Task: estimate the HSE06 on r2SCAN geometries result for an In atom (bonded to 5 O and 1 H; to 6 O without the defect; 1.91 Å from the defect) at an O vacancy holding one H (charge -1; as H on metal; the missing O was bonded to 1 In, 1 Ga and 1 Zn; nearest metals Zn at 2.0 Å, In at 2.1 Å, Ga at 2.2 Å, Ga at 2.6 Å and Ga at 2.9 Å) in amorphous InGaZnO<sub>4</sub> (remark: such values missed their lab check, which had only other elements; a learned potential made the glass; it may ionize in a larger cell; metals trap two of the electrons, and in HSE06 such forms are almost never as stable as charge +1).
Answer: quadrupole coupling C_Q of ¹¹⁵In 283 MHz